First-principles data

| crystal | system | functional | remark | core-level Hf 4f7/2 binding-energy shift (relative to the substrate's own line) [eV] |
|---|---|---|---|---|
| clean monoclinic HfO$_2$(001) surface | surface Hf atom (bonded to 6 O and H; 1.0 Å below the adsorbate-free surface's top heavy atom) beside reacted SiHMe3 (split into C3H9Si (on Hf and O) and H (on Hf)), at a coverage of 0.95/nm² | PBEsol ΔSCF on r²SCAN+rVV10 geometries | its lab check passed, but had no case like this; the surface is metastable, as it has a lower form; other products may be lower; less sure for a transition metal in a compound | -0.24 |